Calculated properties

Crystal & Symmetry & Method & Remark & Mixing energy relative to Al₂SnI₆ and Al₂SnBr₆ in the R3 structure [meV/atom] \\
\hline
SnAl₂I₂Br₄ & P1, triclinic & PBEsol+D3(BJ) & doubtful: it includes the strain energy of another functional's geometry & 5.728 \\